Nb2Te5 [No. 63]
functional: r²SCAN+rVV10
remark: the magnetic order is undecided
magnetic moment: 0.01 μB/atom

YCr2Mo5O12 [R3]
functional: r²SCAN+U
remark: the magnetic order is undecided
magnetic moment: 0.00 μB/atom

TaMo2MnC2 [Pc]
functional: r2SCAN
magnetic moment: 0.44 μB/atom

KSrV2O5F [No. 123]
functional: r2SCAN
magnetic moment: 0.00 μB/atom

SrRh2Se4 [No. 29]
functional: r2SCAN
magnetic moment: 0.00 μB/atom

HfSb [P213]
functional: r2SCAN
magnetic moment: 0.00 μB/atom

Y3SbO7 [No. 38]
functional: r²SCAN+rVV10
magnetic moment: 0.00 μB/atom

CrOF [No. 31]
functional: r²SCAN+U
magnetic moment: 0.00 μB/atom

Cd3SnP2S2 [P-4]
functional: r²SCAN+rVV10
magnetic moment: 0.00 μB/atom

Zr4V5Mo3 [P-6m2]
functional: r2SCAN
magnetic moment: 0.10 μB/atom

monoclinic LiVO3 [C2/c]
functional: r2SCAN
magnetic moment: 0.00 μB/atom

Sr2Nb2O5 [P-1]
functional: r2SCAN
magnetic moment: 0.00 μB/atom

Sr2Sb [No. 139]
functional: r²SCAN+rVV10
magnetic moment: 0.00 μB/atom

Zn3TeO6 [No. 5]
functional: r2SCAN
magnetic moment: 0.00 μB/atom

Zr2CrAg [No. 99]
functional: r2SCAN
remark: the magnetic order is undecided
magnetic moment: 0.10 μB/atom

MgIn2Ga [P1]
functional: r2SCAN
magnetic moment: 0.00 μB/atom